Compound & Symmetry & Case & Functional & Remark & Highest-frequency Γ mode without LO–TO splitting [cm⁻¹] \\
\hline
RhCo & P$\bar{3}$m1, #164 & - & PET-OMat-S (machine-learned potential) & without LO-TO splitting & 257 \\
LuGe$_2$TaO$_6$ & P4/mmm, #123 & - & SevenNet-l3i5 (machine-learned potential) & without LO-TO splitting & 795 \\
Zn2SeTe & R3m & -3% biaxial strain in the (0001) plane & GGA-PBE & without LO-TO splitting & 207 \\
Li2TaNbS6 & R3 & +1% biaxial strain in the (0001) plane & GGA-PBE & without LO-TO splitting & 439 \\
Sn3N4 & P31c & - & PET-MAD-S 1.6 (machine-learned potential) & without LO-TO splitting & 751 \\
In2AlSb3 & I-4m2 & - & r²SCAN & without LO-TO splitting & 309 \\
ZnHgTe$_2$ & R3m, #160 & - & Stillinger-Weber (force field) & without LO-TO splitting & 266 \\
MgCdF$_4$ & Cmmm, #65 & biaxial ε$_∥$ = +1.5%, (010) plane & GGA-PBEsol & without LO-TO splitting & 471 \\
Cs2LiSbI6 & Fm-3m & at 1.5 GPa & WC & without LO-TO splitting & 281 \\
CdMnS$_2$ & R3m, #160 & - & GGA-PBE & not the ground state; without LO-TO splitting & 292 \\
germanium disulfide (GeS$_2$) & P4$_2$/nmc, #137 & biaxial ε$_∥$ = -4.5%, (001) plane & PBE+D3(BJ) & without LO-TO splitting & 482 \\
FeLa2BiO6 & R-3 & - & MACE-MPA-0 (machine-learned potential) & without LO-TO splitting & 511 \\
GaAl$_4$As$_5$ & I$\bar{4}$, #82 & - & GFN1-xTB (tight binding) & without LO-TO splitting & 341 \\
Hf$_3$ZrO$_8$ & I$\bar{4}$2m, #121 & - & GGA-PBEsol & without LO-TO splitting & 707 \\
MoVN$_2$ & Pmm2, #25 & - & PET-OMat-S (machine-learned potential) & without LO-TO splitting & 607 \\
Sb4S3Te3 & C2/m & - & PBE+D3(BJ) & without LO-TO splitting & 243 \\